Simulation summary

| Compound | Space group | Method | Result | lab value |
|---|---|---|---|---|
| Ir4Rh3 | I4/mmm | DFT-r2SCAN | imaginary part of the dielectric constant due to interband transitions at 0.5 eV 195; imaginary part of the dielectric constant due to interband transitions at 0.75 eV 79; imaginary part of the dielectric constant due to interband transitions at 1 eV 54; imaginary part of the dielectric constant due to interband transitions at 1.25 eV 46; imaginary part of the dielectric constant due to interband transitions at 1.5 eV 43; imaginary part of the dielectric constant due to interband transitions at 2 eV 37 | - |
| ThLiCsTe3 | Cmcm | r²SCAN+rVV10 | CBM effective mass 0.78 m_e | - |
| C24H32N2O4 | P-1 | r²SCAN+rVV10 | per-atom electron population of the occupied N(2p) states 3.0; centroid of the occupied N 2p PDOS (E_VBM = 0) -5.36 eV | - |
| Ni2PdSi4 | R-3m | DFT-r2SCAN | nearest-neighbour Ni–Si distance 2.26 Å; nearest-neighbour Ni–Pd distance 2.52 Å | - |
| Au3AgMg2 | P4/mmm | DFT-r2SCAN | ω_p 7.87 eV; Fermi-surface rms average of v_F 12.6 ×10⁵ m/s; ρ_0λ product 10.3 ×10⁻¹⁶ Ω m²; minimum unscreened plasma frequency 7.75 eV; largest intraband plasma frequency 8.12 eV; electrical resistivity times electron mean free path (ρ·λ) for transport along the best axis 10.3 ×10⁻¹⁶ Ω m² | - |
| Ba2Zn6Si3 | P-62m | DFT-r2SCAN | 450 nm reflectance 59 %; 550 nm reflectance 53 %; 633 nm reflectance 54 %; 650 nm reflectance 52 % | - |
| Sr2TcO3N | Cmcm | DFT-r2SCAN | calculated energy band gap 0.2 eV | - |
| Cr2Cs2O7 | C2/c | DFT-r2SCAN | E_f -2.0 eV/atom | Cr2Cs2O7 (phase not stated): formation enthalpy -499.24 kcal/mol (298 K) |
| TaTl3Se3S | R3m | r²SCAN+rVV10 shifted to the HSE06 gap | calculated E_onset − E_g 0.15 eV; direct optical absorption onset E_onset at 10 μm⁻¹ 3.06 eV; direct absorption coefficient at 589 nm 0.00 per μm; ideal solar cell efficiency η (thickness L = 0.5 μm, direct absorption) 6.4 % | - |
| Ti2MnPt | Fm-3m | DFT-r2SCAN | E_f -0.5 eV/atom | - |
| Ru3W | P-6m2 | DFT-r2SCAN | ω_p 6.98 eV; Fermi-surface rms average of v_F 5.13 ×10⁵ m/s; ρ_0λ product 5.67 ×10⁻¹⁶ Ω m²; minimum unscreened plasma frequency 6.43 eV; largest intraband plasma frequency 7.24 eV; electrical resistivity times electron mean free path (ρ·λ) for transport along the best axis 5.34 ×10⁻¹⁶ Ω m² | - |
| GaHf4Se8 | R-3m | r²SCAN+rVV10 | ⟨V_Bader⟩(Ga) 18.9 Å^3; ⟨V_Bader⟩(Hf) 13.3 Å^3; ⟨V_Bader⟩(Se) 32.6 Å^3 | - |
| C5H10N3O4P | P-1 | r²SCAN+rVV10 | nearest-neighbour H–O distance 1.01 Å; nearest-neighbour H–N distance 1.02 Å; nearest-neighbour C–H distance 1.08 Å; nearest-neighbour C–N distance 1.32 Å; nearest-neighbour P–O distance 1.51 Å | - |
| Al2MgH8 | P-3m1 | r²SCAN+rVV10 | m_e* in the ab plane 0.59 m_e; conduction-band effective mass along c 4.4 m_e | - |
| BaCuSi2 | Pmmn | DFT-r2SCAN | per-atom electron population of the occupied Ba(5p) states 5.9; band center ε_5p − E_F of occupied Ba states -13.91 eV; per-atom electron population of the occupied Cu(3d) states 9.7; band center ε_3d − E_F of occupied Cu states -4.30 eV; per-atom electron population of the occupied Si(3p) states 3.3; band center ε_3p − E_F of occupied Si states -3.57 eV | - |
| SnPd3Sr2As4 | P-4m2 | DFT-r2SCAN | ε′(633 nm) 1.1; ε_2 at 633 nm 12 | - |